Simulation summary

| Formula | Space group | System | Method | Remark | Defect formation energy [eV] |
|---|---|---|---|---|---|
| trigonal S₄SnTa | P3̄m1 | neutral H in an interstitial position, 24-atom supercell, referenced to the pure elements | LDA | doubtful: it includes the strain energy of another functional's geometry | 0.34 |
| half-Heusler CoSbTi | - | neutral H in an interstitial position, 24-atom supercell, referenced to the pure elements | r²SCAN | - | 1.31 |
| cubic Ru | Fm3̄m | neutral N in an interstitial position, 27-atom supercell, referenced to the pure elements | GGA-PBEsol | - | 0.22 |
| rhombohedral Ag₂GeSe₆W | R3 | neutral Ag vacancy (site 2 of 2), 30-atom supercell, referenced to the pure elements | GGA-PBEsol | - | 0.66 |
| hexagonal AuCuSn₂ | P6̄m2 | neutral Au vacancy, 32-atom supercell, referenced to the pure elements | GGA-PBEsol | doubtful: it includes the strain energy of another functional's geometry | 1.18 |
| ZrTa2HfN2 | P4mm | neutral Hf interstitial, 24-atom cell, from the pure elements | GGA-PBEsol | doubtful | 5.73 |
| monoclinic CdSeTeZn | Cm | neutral Cd antisite on the Te site (site 2 of 3), 24-atom supercell, referenced to the pure elements | RPBE | doubtful: it includes the strain energy of another functional's geometry | 2.43 |
| anhydrite (CaSO4) | Cmcm | neutral S vacancy, 36-atom cell, from the pure elements | PBE+D3 | doubtful: it includes the strain energy of another functional's geometry | 13.47 |
| rhombohedral AlGa₂InO₆ | R3 | neutral In vacancy, 40-atom supercell, referenced to the pure elements | PET-OMat-S+D3(BJ) (machine-learned potential) | - | 7.95 |
| tetragonal Cs₂HgI₆Pd | I4/mmm | neutral Hg antisite on the Pd site, 40-atom supercell, referenced to the pure elements | GGA-PBE | - | 0.27 |
| cubic MgS₈Sc₄Zn | F4̄3m | neutral S vacancy (next to 1 Mg and 3 Sc), 28-atom supercell, referenced to the pure elements | GGA-PBEsol | doubtful | 4.01 |
| TiMo2Si6 | C222 | neutral Mo vacancy, 36-atom cell, from the pure elements | r2SCAN+SOC | doubtful: it includes the strain energy of another functional's geometry | 3.56 |
| CeMn2Ge2 | I4/mmm | neutral Ce-on-Mn antisite, 25-atom cell, from the pure elements | PET-OMat-S (machine-learned potential) | - | 1.96 |
| tetragonal As₂MgP₄Zn₂ | P4̄2m | neutral Mg vacancy, 36-atom supercell, referenced to the pure elements | r²SCAN | - | 1.74 |
| trigonal Si₂Sn | P3m1 | neutral Sn vacancy (site 2 of 4), Sn-rich case, periodic cell with 36 atoms | rSCAN | doubtful: it includes the strain energy of another functional's geometry | 2.79 |
| SnSi7C8 | Pm | neutral C-on-Si antisite (site 5 of 7), 32-atom cell, from the pure elements | PET-OMat-S+D3(BJ) (machine-learned potential) | - | 4.34 |
| rhombohedral CNTaTi | R3m | neutral C self-interstitial, 28-atom supercell, referenced to the pure elements | AM05 | doubtful: it includes the strain energy of another functional's geometry | 4.77 |
| half-Heusler YNiBi | F-43m | neutral Y interstitial, 24-atom cell, from the pure elements | r²SCAN | doubtful: it includes the strain energy of another functional's geometry | 3.84 |
| PtS₃Se₃Sn₂ | - | neutral S vacancy (site 1 of 3) in a sheet, 27-atom supercell, referenced to the pure elements | MACE-MPA-0 (machine-learned potential) | - | 1.20 |
| monoclinic Si₅Sn | P2₁/m | neutral Si vacancy (site 3 of 5), Sn-rich case, periodic cell with 24 atoms | r²SCAN | - | 2.73 |
| triclinic CdPb₅Te₆ | P1̄ | neutral Te vacancy (next to 6 Pb), 24-atom supercell, referenced to the pure elements | LDA | - | 2.13 |
| rhombohedral ordered PbS₀.₇₅Se₀.₂₅ | R3̄m | neutral Se vacancy, 32-atom supercell, referenced to the pure elements | r²SCAN | doubtful: it includes the strain energy of another functional's geometry | 2.50 |
| trigonal SSe₃TaW | P3m1 | neutral Cu in an interstitial position, 24-atom supercell, referenced to the pure elements | r2SCAN+D3(BJ) | - | 0.50 |
| tetragonal K₃O₈Ta | I4̄2m | neutral K vacancy (4-fold site), 24-atom supercell, referenced to the pure elements | r²SCAN | - | 4.59 |
| monoclinic MgO₃Zn₂ | P2/m | neutral H in an interstitial position, 48-atom supercell, referenced to the pure elements | PET-OMat-S (machine-learned potential) | - | 1.59 |
| cubic H₂Lu | - | neutral Lu vacancy, H-rich case, periodic cell with 24 atoms | TPSS | doubtful: it includes the strain energy of another functional's geometry | 1.38 |
| SnGe3Si8 | P3m1 | neutral Si vacancy (site 6 of 8), 36-atom cell, from the pure elements | GGA-PBE | doubtful | 2.39 |
| rhombohedral ordered Zr₀.₅Ti₀.₅N | R3̄m | neutral Zr vacancy, 28-atom supercell, referenced to the pure elements | MACE-MPA-0 (machine-learned potential) | - | 2.58 |
| hexagonal LiO | P63/mmc | neutral O vacancy, 32-atom cell, O-rich | LDA | doubtful: it includes the strain energy of another functional's geometry | 1.30 |
| hexagonal MoSeTe | P6̄m2 | neutral Te self-interstitial, 24-atom supercell, referenced to the pure elements | rev-vdW-DF2 | doubtful: it includes the strain energy of another functional's geometry | 5.07 |
| triclinic Bi₃Sb₃SeTe₈ | P1 | neutral Sb antisite on the Bi site (site 2 of 3), 30-atom supercell, referenced to the pure elements | PBE+D3 | doubtful: it includes the strain energy of another functional's geometry | 0.25 |
| trigonal Ge₆SiSn₅ | P31m | neutral Sn vacancy (site 2 of 2), 36-atom supercell, referenced to the pure elements | PET-OMat-S (machine-learned potential) | - | 1.89 |